LC-ωPBE-D3(BJ)/SMD//B3LYP-D4 run on HF2⁻-induced splitting of SiH2(GeH3)-GeH3 (SiGe model cluster) at its Si–Ge bond under aqueous conditions, 3 extra explicit H2O, [etchant] = 1 M, associative pathway (remark: this method missed its lab check; no saddle was found, so a constrained structure stands in for it) finished: Gibbs free energy of TS2 (Si–Ge bond cleavage) relative to the separated reactants at 25 °C = 100.4 kJ/mol
DFT-r2SCAN run on S at a Si site of the [001] Σ5 (310) symmetric tilt grain boundary in C1 (CaF2-type) CoSi2, areal solute density 1/0.89 nm⁻² (remark: not checked against measurements; the host has moments that may be an artifact; the fracture surfaces are metastable) finished: Rice-Wang strengthening energy per solute atom (positive = strengthening, negative = embrittling), solute in its most stable site on either fracture surface = -1.17 eV, work of separation with solute minus that without, per area (solute at the most stable site of either fracture surface) = -0.21 J/m2, fracture-surface segregation energy, lowest over the sites of both surfaces, relative to substitutional solute in bulk CoSi2 (negative = attractive) = -2.51 eV
r2SCAN+rVV10 run on amorphous Si3N4 with surface densities of 4.3 NH2 and 4.3 NH per nm², reaction [C2H4S2]H* + MoCl5 → [C2H4S2]MoCl4* + HCl at a full inhibitor layer of 1,2-ethanedithiol (bound by ethanedithiol + NH2* → C2H5S2* + NH3; 3.4 per nm²), less one molecule per cell,, 1.16 nm² of surface per supercell (remark: one patch of a glass that a learned potential made; the reference layer relaxed to a lower form; the slab has a lower form) finished: d(H–Cl) of the reacting pair at the TS = 1.48 Å, d(Mo–S) of the reacting pair at the TS = 2.45 Å, d(S–H) of the reacting pair at the TS = 1.70 Å, d(Mo–Cl) of the reacting pair at the TS = 2.76 Å
transition-state theory on r2SCAN+rVV10 run on methylated amorphous SiO2 (a model of SiOCH), with 2.8 Si-CH3 and 1.4 OH per nm², reaction RuCpEt(CO)2 → Ru(C5H5)Et(CO)* + CO (RuCpEt(CO)2 = dicarbonyl(cyclopentadienyl)(ethyl)ruthenium), 1.45 nm² cell, gas at 10 Pa (remark: this method missed its lab check on sticking probabilities; one patch of a glass that a learned potential made; the slab may have a lower form; with estimated vibrations) finished: log10(A / s⁻¹) for the reaction from the adsorbed state at 250 °C = 12.8, decadic logarithm of the rate coefficient in s⁻¹ for reaction out of the adsorbed state at 250 °C = -7.0
DD-RSH-CAM run on bixbyite In2O3 (Ia-3), Se on O's site (remark: a further charge may be stable) finished: lower limit of the stable charge states = 0.00 e
LC-ωPBE-D3(BJ)/SMD//B3LYP-D4 with no outer waters run on complexation reaction [MoF3(H2O)3] + F⁻ ⇌ [MoF4(H2O)2]⁻ + H2O in aqueous solution (remark: the same calculation in ωB97M-V/SMD missed its lab check; the method's mean absolute error on like measurements is 8.8 log units) finished: log10 of the stability constant at 25 °C = 12.7
DFT-PBEsol run on interstitial H at the Σ9 (221)[1-10] symmetric tilt grain boundary in CsCl-type NiAl, one solute atom per 0.74 nm² (remark: not checked against measurements) finished: most negative segregation energy from an interstitial site in bulk NiAl (negative if segregation is favoured) = -0.53 eV
HSE06 on r2SCAN geometries run on an extra K atom in amorphous Al3O3N, Fermi level at mid-gap (remark: not checked against measurements; a learned potential made the glass) finished: charge state with the lowest formation energy = 1 e
DFT-r2SCAN run on ruthenium (Ru) (P63/mmc), interstitial boron at a coherent (10-12) twin boundary finished: Bader charge on B at the most stable fault site = -0.10 e, distance between boron and its closest atom at the energetically most favorable site in the fault = 2.026 Å, Bader charge on B in the bulk-like region far from the fault = -0.13 e, distance between B and its closest neighboring atom, far from the fault = 2.017 Å, relaxation volume far from the fault = 8.5 Å3
DFT-r2SCAN run on InGaZnO4 (amorphous), Zn atom (bonded to 4 O; 3.73 Å from the defect) at interstitial H (charge -1; as a hydroxyl; nearest metals Zn at 2.4 Å, Zn at 2.4 Å, Zn at 2.5 Å, In at 2.7 Å and Ga at 2.8 Å) (remark: not checked against measurements; a learned potential made the glass; metals trap two of the electrons, and in HSE06 such forms are almost never as stable as charge +1; includes a lasting rearrangement of the glass; without the cell's charged background, about 0.2 eV higher per unit of positive charge; with the core hole its sign may differ) finished: ΔEB(Zn 1s, initial state) with respect to the pristine-film Zn average = 0.13 eV, initial-state ΔBE(Zn 1s) vs. the same atom without the defect = -0.02 eV
ωB97M-V/SMD//B3LYP-D4 with 12 explicit outer waters plus a DLPNO-CCSD(T) correction found without them run on reaction [Cu(H2O)4]⁺ + C2H8N2 ⇌ [Cu(C2H8N2)(H2O)]⁺ + 3 H2O in water, ligand, in any protonation state: ethylenediamine (remark: the same calculation in ωB97M-V/SMD missed its lab check; the method's mean absolute error on like measurements is 2.3 log units; a structure keeps a stray imaginary mode) finished: log10 of the stability constant at 25 °C = 10.3
r2SCAN+rVV10 run on periodic bulk crystal of InF3 (R-3c), etch reaction InF3(s) + CH4(g) → InF2(CH3)(g) + HF(g) finished: overall reaction energy, normalised to the number of atoms removed = 4.09 eV
harmonic transition-state theory on rev-vdW-DF2 run on the reaction cyclo[CH(SiI2)CHCHCHCH]* → (Cp)* + SiI2* on Co/Si-terminated CoSi(100) (remark: this method missed its lab check on barriers; a bond is so stretched that an adsorbate may be little more than its pieces; the barrier may be far too high, as the path may not begin at the reactant's lowest pose) finished: log10 of the forward rate constant in s⁻¹ at 200 °C = 2.9, log10 of the forward rate constant in s⁻¹ at 300 °C = 4.8, log10 of the forward rate constant in s⁻¹ at 400 °C = 6.1
RPBE//rev-vdW-DF2 run on an adlayer of (CH3)3CN on Mo(111), 1.55 nm² cell (remark: not checked against measurements) finished: Ē_f per adsorbate (θ = 0.6 nm⁻², zero of energy: CH4(g), NH3(g), H2(g)) = 3.17 eV, Ē_f per adsorbate (θ = 1.3 nm⁻², zero of energy: CH4(g), NH3(g), H2(g)) = 3.17 eV, Ē_f per adsorbate (θ = 1.9 nm⁻², zero of energy: CH4(g), NH3(g), H2(g)) = 3.18 eV, Ē_f per adsorbate (θ = 2.6 nm⁻², zero of energy: CH4(g), NH3(g), H2(g)) = 3.35 eV, Ē_f per adsorbate (θ = 3.2 nm⁻², zero of energy: CH4(g), NH3(g), H2(g)) = 3.64 eV, Ē_f per adsorbate (θ = 3.9 nm⁻², zero of energy: CH4(g), NH3(g), H2(g)) = 4.01 eV
r2SCAN-D4//ωB97X-D3(BJ) run on dissociative ionization of gas-phase SiCl2(OH) by electron impact to give SiCl(OH)⁺ + Cl + 2e⁻ (remark: not checked against measurements) finished: thermochemical threshold at 0 K = 12.15 eV
ωB97X-D3(BJ) run on gaseous Si(vinyl)F⁺, doublet, cation of: fluoro(vinyl)silicon finished: Si–C distance (center to ligand) = 1.815 Å, Si–F separation = 1.555 Å, angle C-Si-F = 118 °